Sr2Au intermetallic (I4/mcm, #140) / BEEF-vdW / near-Fermi-level density of states (DOS, window half-width ≈ 0.4 eV) 0.794 states/eV per atom